Task: estimate the GGA-PBEsol result for Mg2Cd2S3Se (P3m1).
Answer: harmonic mean of the directional hole effective masses 0.427 mₑ, shear modulus (VRH average) 16.49 GPa, polycrystalline Young's modulus (Hill) 45.04 GPa, elastic constant C11 80.24 GPa and elastic constant C12 47.89 GPa